Ge2 Hf1 W2 Zr1 [I4mm], lattice fixed to that of HfZrV2Ge2; DFT (PBEsol); lowest q = 0 optical phonon frequency ν_opt (minus sign if imaginary) 106.1 cm^-1
Ca1 Cu2 S3 Se1 Si1 [Cm]; DFT (r2SCAN); volume per atom 20.4 Å^3/atom